Computed values

BiSnFe2O6 (R3, #146), substitutional iridium impurity at the iron site (3-fold site), 1 out of 8 by HSE06 (remark: not the ground state; doubtful: the cells may be in different spin or electronic states, so their differences needn't come from the stated change) => ΔE_sub 2.8 eV